BiAlTe3 in P21/m
functional: HSE06
calculated direct gap Eg,dir: 1.137 eV